Simulation summary

Crystal	Space group	Theory	Result
InCuY<sub>2</sub>S<sub>4</sub>	Cmcm	HSE06+SOC	intrinsic Seebeck coefficient at 600 K with DOS scattering 331 μV K⁻¹
KIn<sub>3</sub>Cr<sub>2</sub>O<sub>14</sub>H<sub>6</sub>	R-3m	r2SCAN meta-GGA	hole polaron effective mass 4.9 mₑ